First-principles data

## MnFeInGa [Pmmm, #47], -3% biaxial strain parallel to (010), zero out-of-plane strain
r²SCAN results
remark: without LO-TO splitting
maximum zone-center phonon frequency (no LO-TO splitting): 253 cm-1

## ZrCoNiSi2 [I-4m2, #119]
HSE06 results
remark: without LO-TO splitting
maximum zone-center phonon frequency (no LO-TO splitting): 489 cm-1

## Sr3CaCu2 [P4/mmm, #123]
GGA-PBEsol results
remark: without LO-TO splitting
maximum zone-center phonon frequency (no LO-TO splitting): 135 cm-1

## PdInBi [P63mc]
HSE06 results
remark: without LO-TO splitting
maximum zone-center phonon frequency (no LO-TO splitting): 150 cm-1